crystal	symmetry	method	result
Ni(O2)2F2	Pca21	r2SCAN+rVV10	energy of formation -0.88 eV/atom
C11H7N5	Cc	r2SCAN+rVV10	mean Bader basin volume (C) 9.5 Å³; mean Bader basin volume (H) 6.5 Å³; mean Bader basin volume (N) 15.4 Å³